DFT results

amorphous SiO2 with 1.4 free OH per nm², etch step (*O)3SiF + H2O(g) → (*O)2SiF(OH) + *OH (H2O breaking the Si-O back bond), at the Si that starts bonded to F at 1.58, O at 1.62, O at 1.64 and O at 1.66 Å, whose 1.66 Å bond breaks, 1.45 nm² cell by RPBE//r2SCAN+rVV10 (remark: r2SCAN+rVV10 missed its lab check on barriers; a higher saddle may lie on the way; one patch of a glass that a learned potential made; one site of one small amorphous model; the surface is metastable, as it has a lower form) → activation barrier (from the adsorbed state) 0.70 eV, transition-state energy (relative to the separated reactants) 0.63 eV, reverse barrier 1.65 eV
Si(100)(2×1) with two F atoms per dimer (one on each Si), etch step F2(g) → F (on a further Si) + F (on a further Si and its neighbour Si), with the surface's Si-Si parted (the first reaction of F2 near the C-Si dimer bond of (*Si)2(*SiF)CF; C in place of the reacting Si atom), A_cell = 1.18 nm² by rev-vdW-DF2//r2SCAN+rVV10 (remark: r2SCAN+rVV10 missed its lab check on barriers; another bond may react more easily) → activation barrier (from the adsorbed state) -0.01 eV, transition-state energy (relative to the separated reactants) -0.18 eV, reverse barrier 5.62 eV, overall barrier (largest rise from any state to a later one) 0.00 eV